{"compound": "L10 CuAu", "space_group": "No. 123", "experiment": "CuAu (tetra-auricupride, P4/mmm): density 15.03 g/cm³", "method": "DFT (r2SCAN)", "ρ [g cm⁻³]": 14.89, "E_coh [eV per atom]": 3.71, "DOS(EF) [per eV per atom]": 0.28}